When the reaction Ru(dmbd)(CO)3 → Ru(dmbd)(CO)2* + CO* (Ru(dmbd)(CO)3 = tricarbonyl(2,3-dimethylbutadiene)ruthenium) at a full inhibitor layer of acetylacetone (enol) (bound by Hacac → C5H7O2* + ½ H2; 2.5 per nm²) on Ru (0001), bare (1.57 nm² surface unit cell, gas-phase pressure of 10 Pa) is calculated with transition-state theory on optB88-vdW//r²SCAN+rVV10 (remark: not checked against measurements; from a constrained structure, not a true saddle; the inhibitors move aside, over an unknown barrier; the top may be a constrained point on the way into the layer; with estimated vibrations), the log10 of the net rate per site in s⁻¹, ignoring competing reactions (150 °C) is -13.1, the log10 of the net rate per site in s⁻¹, ignoring competing reactions (250 °C) is -11.1 and the log10 of the net rate per site in s⁻¹, ignoring competing reactions (350 °C) is -9.7.
When the reaction O-H* + SiH2I2 → O-SiHI2* + H2 on methylated amorphous SiO2 (a model of SiOCH), with 2.8 Si-CH3 and 1.4 OH per nm² (1.45 nm² cell, gas at 10 Pa) is calculated with transition-state theory on ωB97M-V//r²SCAN+rVV10 (remark: r2SCAN+rVV10 missed its lab check on sticking probabilities; one patch of a glass that a learned potential made; the slab may have a lower form; with estimated vibrations), the log10 of the net rate per site in s⁻¹, ignoring competing reactions (150 °C) is -13.8, the log10 of the net rate per site in s⁻¹, ignoring competing reactions (250 °C) is -11.6, the log10 of the net rate per site in s⁻¹, ignoring competing reactions (350 °C) is -10.0 and the log10 of the net rate per site in s⁻¹, ignoring competing reactions (450 °C) is -8.9.
We ran transition-state theory on r²SCAN+rVV10 on the reaction N-H* + Hf(NMe2)4 → N-Hf(NMe2)3* + HNMe2 (Hf(NMe2)4 = tetrakis(dimethylamido)hafnium) at a full inhibitor layer of butanoic acid (bound by nPrCOOH + NH2* → C4H7O2* + NH3; 4.3 per nm²), less one molecule per cell, on amorphous Si₃N₄ surface with 4.3 NH₂ nm⁻² and 4.3 NH nm⁻² (1.16 nm² surface unit cell, gas-phase pressure of 10 Pa) (remark: not checked against measurements; an unconfirmed saddle; its edge-sharing tetrahedra may be unusually reactive; one patch of a glass that a learned potential made; the separated products may be too high; the slab has a lower form; with estimated vibrations) and found that its log10 of the net rate per site in s⁻¹, ignoring competing reactions (150 °C) is -20.5, its log10 of the net rate per site in s⁻¹, ignoring competing reactions (250 °C) is -17.8 and its log10 of the net rate per site in s⁻¹, ignoring competing reactions (350 °C) is -16.0.
We ran transition-state theory on optB88-vdW//r²SCAN+rVV10 on the reaction O-H* + HfCp(NMe2)3 → O-Hf(C5H5)(NMe2)2* + HNMe2 (HfCp(NMe2)3 = (cyclopentadienyl)tris(dimethylamido)hafnium) at a full inhibitor layer of butylphosphonic acid (bound by BuPO3H2 + OH* → PC4H10O3* + H2O; 3.3 per nm²), less one molecule per cell, on a-HfO₂ with a surface OH coverage of 6.7 per nm² (1.19 nm² surface unit cell, gas-phase pressure of 10 Pa) (remark: not checked against measurements; from a constrained structure, not a true saddle; one patch of a glass that a learned potential made; with estimated vibrations) and found that its log10 of the net rate per site in s⁻¹, ignoring competing reactions (150 °C) is 4.1, its log10 of the net rate per site in s⁻¹, ignoring competing reactions (250 °C) is 3.9 and its log10 of the net rate per site in s⁻¹, ignoring competing reactions (350 °C) is 2.6.
When the reaction [C4H9S]* + MoCl5 → Cl* + [C4H9S]MoCl4 at a full inhibitor layer of butanethiol (bound by BuSH + OH* → C4H9S* + H2O; 3.1 per nm²), less one molecule per cell, on a-Ta₂O₅ with a surface OH coverage of 4.7 per nm² (1.27 nm² surface unit cell, gas-phase pressure of 10 Pa) is calculated with transition-state theory on r²SCAN+rVV10 (remark: not checked against measurements; one patch of a glass that a learned potential made; the slab has a lower form; with estimated vibrations), the log10 of the net rate per site in s⁻¹, ignoring competing reactions (250 °C) is 4.1, the log10 of the net rate per site in s⁻¹, ignoring competing reactions (400 °C) is 4.1 and the log10 of the net rate per site in s⁻¹, ignoring competing reactions (550 °C) is 4.0.
When the reaction O-H* + HfCp(OMe)3 → O-Hf(OMe)3* + CpH (HfCp(OMe)3 = (cyclopentadienyl)trimethoxohafnium) on a-Al₂O₃ with a surface OH coverage of 7.2 per nm² (1.11 nm² surface unit cell, gas-phase pressure of 10 Pa) is calculated with transition-state theory on optB88-vdW//r²SCAN+rVV10 (remark: r2SCAN+rVV10 missed its lab check on sticking probabilities; a higher saddle may lie on the way; a lower path may exist; crowded by its periodic images; one patch of a glass that a learned potential made; other bonds change too; the slab has a lower form; with estimated vibrations), the log10 of the net rate per site in s⁻¹, ignoring competing reactions (150 °C) is 1.1, the log10 of the net rate per site in s⁻¹, ignoring competing reactions (250 °C) is 2.5, the log10 of the net rate per site in s⁻¹, ignoring competing reactions (350 °C) is 1.2 and the log10 of the net rate per site in s⁻¹, ignoring competing reactions (450 °C) is 0.3.
When the reaction Ta(NMe2)5 → Ta(NMe2)4* + NMe2* (Ta(NMe2)5 = pentakis(dimethylamido)tantalum) on bare Mo(110) (1.12 nm² cell, gas at 10 Pa) is calculated with transition-state theory on optB88-vdW//r²SCAN+rVV10 (remark: r2SCAN+rVV10 missed its lab check on sticking probabilities; the adsorbed molecule has a nearly broken bond; the saddle covers only part of the step; with estimated vibrations), the log10 of the net rate per site in s⁻¹, ignoring competing reactions (150 °C) is 2.7, the log10 of the net rate per site in s⁻¹, ignoring competing reactions (250 °C) is 4.0, the log10 of the net rate per site in s⁻¹, ignoring competing reactions (350 °C) is 4.0 and the log10 of the net rate per site in s⁻¹, ignoring competing reactions (450 °C) is 2.9.
We ran transition-state theory on rev-vdW-DF2//r²SCAN+rVV10 on the reaction Mo(cht)(CO)3 → C10H7MoO3* + H* (by C-H scission; Mo(cht)(CO)3 = tricarbonyl(cycloheptatriene)molybdenum) at a full inhibitor layer of (dimethylamino)trimethylsilane (bound by SiMe3(NMe2) → SiC5H14N* + ½ H2; 2.0 per nm²), less one molecule per cell, on W (110), bare (1.48 nm² surface unit cell, gas-phase pressure of 10 Pa) (remark: not checked against measurements; an unconfirmed saddle; assumes that the H is carried off; other bonds change too; with estimated vibrations) and found that its log10 of the net rate per site in s⁻¹, ignoring competing reactions (150 °C) is 4.1, its log10 of the net rate per site in s⁻¹, ignoring competing reactions (250 °C) is 4.1 and its log10 of the net rate per site in s⁻¹, ignoring competing reactions (350 °C) is 4.1.
We ran transition-state theory on r²SCAN+rVV10 on the reaction MoF6 → MoF5* + F* at a full inhibitor layer of acetic acid (bound by AcOH → C2H3O2* + ½ H2; 5.6 per nm²) on bare TiN(100) (1.78 nm² cell, gas at 10 Pa) (remark: not checked against measurements; each molecule is taken to wait as the bound ion; from a constrained structure, not a true saddle; other bonds change too; the adsorbed precursor is ionized, so this holds only at about one per cell; the inhibitors move aside, over an unknown barrier; the product can fall back, so it assumes a further step that takes 1 s; the top may be a constrained point on the way into the layer; with estimated vibrations) and found that its log10 of the net rate per site in s⁻¹, ignoring competing reactions (250 °C) is -1.7, its log10 of the net rate per site in s⁻¹, ignoring competing reactions (400 °C) is -1.6 and its log10 of the net rate per site in s⁻¹, ignoring competing reactions (550 °C) is -2.5.